[GGA-PBEsol] C at an interstitial position in the asymmetric Σ33 interface between (-2 -13 5)- and (-3 -3 2)-faced bcc Mo grains, 33.6° misorientation, stability rank 1 (of 76 sites, from the most stable down) by ML interatomic potential, 0.72 solute atoms per nm² of area (remark: not checked against measurements): energy of segregation from the most favorable bulk Mo site (negative for exothermic segregation) = -2.26 eV